Crystal; Symmetry; System; Method; Remark; ²⁷Al nuclear quadrupole coupling constant (NQCC) [MHz]; η_EFG; N↑ − N↓ in the atom's Voronoi cell [electrons]; s-orbital spin population in the atom's PAW sphere [electrons]; Site-projected net spin of p character (PAW sphere) [electrons]; Integrated d spin density inside the atomic PAW sphere [electrons]
α-aluminum oxide; R-3c, no. 167; carbon in an interstitial position (C_i), charge +1, spin 1/2, about C1 symmetry, nucleus: Al with 6 O at 1.84 to 2.03 Å, 2.5 Å from the atom with the most spin; hybrid DFT (HSE06); this charge is never the stable one; 3.36; 0.82; 0.006; 0.002; 0.001; 0.002